Simulation summary

## Sc₂V (space group P-6m2), (11-20) facet, 9.4-Å-thick slab
GGA-PBEsol results
net magnetization: 0.56 μB per atom

## B2 CoFe
GGA-PBEsol results
net magnetization: 2.27 μB per atom
experiment: saturation moment per atom = 2.5 μB (ordered CsCl type, 298 K, atomically ordered, approximate value)

## Cs2MnH5F (space group I4mm)
HSE results
net magnetization: 0.33 μB per atom

## HFeSe2 (space group Pnnm), (010) surface, 8.9 Å film
GGA-PBE results
net magnetization: 0.50 μB per atom

## half-Heusler NiMnSb
GGA-PBE results
net magnetization: 1.33 μB per atom
experiment: saturation moment per atom = 1.3 μB (half-Heusler, approximate value)

## awaruite (Ni₃Fe), (111) facet, 6.1-Å-thick slab
LDA results
net magnetization: 1.21 μB per atom

## TiFeS₂ (space group P-3m1), (10-10) facet, 8.7-Å-thick slab
vdW-DF2 results
remark: doubtful
net magnetization: 0.57 μB per atom

## Fe₄Ni (space group C2/m)
GGA-PBEsol results
net magnetization: 2.01 μB per atom
experiment: Fe0.8Ni0.2 (alloy): saturation moment per atom = 2.22 μB

## CsMnP (space group P4/nmm), (100) surface, 3.8 Å film
GGA-PBEsol results
net magnetization: 0.91 μB per atom

## B27 iron monoboride
LDA results
net magnetization: 0.54 μB per atom
experiment: saturation moment per atom = 0.56 μB (extrapolated to 0 K)

## IrCo₂Ni (space group P2₁/m), (100) facet, 10.3-Å-thick slab
GGA-PBE results
net magnetization: 1.20 μB per atom

## VCrP₂Se₈ (space group C2), free-standing 2D crystal, layer count 1
HSE results
net magnetization: 0.42 μB per atom

## CrTaO4 (space group I41md)
PBE+U results
net magnetization: 0.50 μB per atom

## MnFe₃ (space group Cmmm), (010) facet, 5.9-Å-thick slab
GGA-PBEsol results
remark: doubtful
net magnetization: 2.05 μB per atom

## CaRuO3 (space group Pnma), (100) surface, 8.3 Å film
GGA-PBEsol results
net magnetization: 0.32 μB per atom

## vanadium dioxide (VO₂), film, in (100) orientation,, thickness ~9 Å, S replacing the outermost O atoms
GGA-PBE results
net magnetization: 0.33 μB per atom

## orthorhombic calcium manganite
r²SCAN results
remark: not the ground state
net magnetization: 0.60 μB per atom

## CoPd₂Ni (space group Pmm2), (110) facet, 6.4-Å-thick slab
r²SCAN results
net magnetization: 0.93 μB per atom

## FeCoB₂ (space group Pmc2₁)
LDA results
net magnetization: 0.26 μB per atom

## Cr₂MoS₆ (space group C2/m), free-standing 2D crystal, 2-layer
rev-vdW-DF2 results
net magnetization: 0.24 μB per atom

## ZnGeFe₄O₈ (space group F-43m)
GGA-PBEsol results
net magnetization: 1.29 μB per atom

## CoAg (space group P4/nmm)
GGA-PBEsol results
net magnetization: 0.80 μB per atom

## CrAu₄ (space group I4/m), (110) facet, 4.6-Å-thick slab
RPBE results
net magnetization: 0.85 μB per atom

## cobalt (Co), film, in (0001) orientation,, film thickness ~12 Å
GGA-PBEsol results
net magnetization: 1.64 μB per atom